Calculated properties

crystal & symmetry & case & method & remark & result & measured \\
\hline
Sr2Cu2HfSe5 & C2/m & - & DFT-r2SCAN & - & lowest zone-center optical phonon frequency (negative if imaginary) 31.44 cm^-1 & - \\
Ni5InTe & P4/mmm & - & DFT-HSE06 & - & B_0 150 GPa & - \\
Zn2STe & P-4m2 & -0.8% uniaxial strain along [001] & DFT-r2SCAN & - & average lateral strain 0.257 % & - \\
ordered Ba2Sb0.25P0.75 & Amm2 & - & DFT-HSE06 & - & calculated band-gap energy 0.0 eV & - \\
Fr2MoCuI6 & Fm-3m & at 1 GPa & DFT-r2SCAN & not the ground state; without LO-TO splitting & highest optical phonon frequency at Γ 169 cm^-1 & - \\
ordered Mg0.4Zn0.6O & Imm2 & - & DFT-r2SCAN & - & ε(0) 7 & - \\
CaPt3B2 & P6/mmm & - & DFT-r2SCAN & - & E_form -0.6 eV per atom & - \\
Sn2CSi5 & P-42m & - & SevenNet-0 (machine-learned potential) & without LO-TO splitting & highest optical phonon frequency at Γ 585 cm^-1 & - \\
LaIrGe2Sn & I4mm & - & r2SCAN+rVV10 & - & E_form -0.7 eV per atom & - \\
CuAg3In2 & P2/m & - & DFT-HSE06 & without LO-TO splitting & highest optical phonon frequency at Γ 147 cm^-1 & - \\
magnesium telluride & C2/m & - & rVV10 & - & a-axis lattice constant 8.092 Å; b 4.672 Å; c 7.566 Å; mass per unit volume 3.775 g/cm3; mean NN distance 2.815 Å; average distance from Te to its 4 nearest neighbors 2.843 Å & MgTe (wurtzite, P63mc): density = 3.85 g/cm³ \\
Fe3Ni & P63/mmc & - & SevenNet-l3i5 (machine-learned potential) & not the ground state; without LO-TO splitting & highest optical phonon frequency at Γ 236 cm^-1 & - \\
ordered Hf0.25Zr0.75Br2 & R3m & - & SevenNet-0+D3(BJ) (machine-learned potential) & - & volume per atom 26 Å³ per atom & - \\
K2Mg2PAs & P4mm & - & SCAN & - & calculated direct gap E_g,dir 2.020 eV & - \\
gallium nitride & Cmc21 & - & DFT-r2SCAN & - & mass per unit volume 6.080 g/cm3; mean NN distance 1.949 Å; average distance from Ga to its 4 nearest neighbors 1.951 Å & GaN (zincblende, wurtzite): density = 6.1 g/cm³ (300 K) \\
ordered In0.25Ga0.75Te0.75S0.25 & P3m1 & at 2 GPa & HSE06+D3 & - & lowest zone-center optical phonon frequency (negative if imaginary) 23.38 cm^-1 & - \\